First-principles data

MgHgTe2 [P3m1], external pressure of 1 GPa by DFT-r2SCAN -> V/N 33.8 Å3/atom
CdHg3Te4 [R3m] by HISS -> calculated min. direct gap 0.548 eV
MnFe2Ni [R-3m] by MACE-MPA-0 (machine-learned potential) -> V/N 11.2 Å3/atom
HfTiSi [P4/nmm], +1.6% uniaxial strain along [110] by DFT-HSE06 (remark: without LO-TO splitting) -> highest phonon wavenumber at q = 0 (without LO–TO splitting) 363 cm-1
Hf3C2 [P-3m1] by r2SCAN+SOC -> ΔHf -0.93 eV/atom
AuAgCl6 [P312], [0001]–[1-100] shear strain: +2.25% by PBE0 -> calculated min. direct gap 1.579 eV
CaNiPb [P4/nmm] by WC -> N(E) within ~0.2 eV of EF 0.807 states/eV per atom, G_VRH 22.83 GPa, VRH-averaged elastic modulus E 61.18 GPa, C11 108.6 GPa, C12 44.92 GPa, C13 42.65 GPa
CaGa4 [I4/mmm] by DFT-HSE06 -> V/N 20.4 Å3/atom
Mg3Hg2ZnS6 [P3m1] by DFT-PBEsol -> average electron effective mass 0.13 m_e
Ag3PS4 [P-43m] by DFT-PBEsol -> vL (polycrystal) 4.213 km s⁻¹, S-wave velocity of the polycrystalline material 1.745 km s⁻¹, ΘD (elastic) 213.4 K
TiSnPtSe6 [P312], external pressure of 3 GPa by optB88-vdW -> lowest optical phonon frequency at Γ (imaginary shown as negative) -63.26 cm-1
ScGaAl2N4 [P-42m], biaxial ε∥ = +0.5%, (001) plane by DFT-r2SCAN -> V/N 11.7 Å3/atom
GaAlBN3 [Imm2] by PBEsol+D3(BJ)-ATM -> V/N 9.0 Å3/atom
BaMg2AgZn [I4mm] by SOGGA -> N(E) within ~0.2 eV of EF 0.696 states/eV per atom
GaAl3As2Sb2 [P3m1], [0001]–[11-20] shear strain: +3.38% by WC (remark: doubtful: the gap is so narrow that the bands may be crossed or inverted) -> calculated electronic band gap 0.02 eV
Ti3S5Se [Cm], same cell size and shape as Ge3S5Se by r2SCAN+rVV10 -> lowest optical phonon frequency at Γ (imaginary shown as negative) 73.00 cm-1
RbClF2 [R-3m] by DFT-PBEsol -> calculated min. direct gap 3.511 eV
ZrCuGa2 [P4/mmm], external pressure of 1.5 GPa by DFT (LDA) -> V/N 15.1 Å3/atom
Rh2AuZn3 [Cmmm] by DFT-PBEsol -> N(E) within ~0.2 eV of EF 0.205 states/eV per atom, G_VRH 71.29 GPa, VRH-averaged elastic modulus E 189.2 GPa, Hill-averaged Poisson ratio 0.327, vL (polycrystal) 4.797 km s⁻¹, S-wave velocity of the polycrystalline material 2.431 km s⁻¹
Ba2Mg2SeS3 [Pmm2], +1% axial strain in the [001] direction by DFT-r2SCAN -> elastic strain energy 0.646 meV atom⁻¹, σ (uniaxial, tension positive) 0.776 GPa
PdSnSe2 [R-3m] by DFT-HSE06 -> ΔHf -0.32 eV/atom
Ga3In2As4Sb [Imm2] by PET-MAD-S 1.6 (machine-learned potential) -> V/N 26.2 Å3/atom
Ag4SSe [P4mm] by r2SCAN+D3(BJ) -> V/N 22.4 Å3/atom
RaSnF6 [R-3], external pressure of 6 GPa by SOGGA11-X -> calculated electronic band gap 10.07 eV
Al3P2As [Imm2] by DFT-r2SCAN -> calculated min. direct gap 1.922 eV
Zn5S4Se [Imm2] by PET-OMat-S (machine-learned potential) -> V/N 20.8 Å3/atom
RbSnAs [R3m] by DFT (LDA) -> average electron effective mass 0.07 m_e
La2Zr2O5Te2 [I4/mmm], external pressure of 12 GPa by DFT-HSE06 -> a 4.023 Å, cell length c 24.86 Å, theoretical density 6.566 g/cm3, average nearest-neighbor distance ⟨dNN⟩ 2.296 Å, d_min(Zr–first shell) 1.902 Å, longest Zr bond length in the first coordination shell 2.067 Å
Ca2LaFeO6 [Fm-3m] by DFT-HSE06 (remark: not the ground state) -> V/N 13.6 Å3/atom
KTlCu4Nb2S8 [Pm], biaxial ε∥ = -1%, (100) plane by DD-RSH-CAM+SOC -> calculated min. direct gap 3.026 eV
GeSi4C4Sn [P3m1] by DFT-r2SCAN -> N(E) within ~0.2 eV of EF 0.108 states/eV per atom
Zn3Al [C2/m], -1% biaxial strain in the (010) plane by DFT-r2SCAN -> a 8.687 Å, cell length c 4.666 Å, average nearest-neighbor distance ⟨dNN⟩ 2.606 Å, d_min(Zn–first shell) 2.601 Å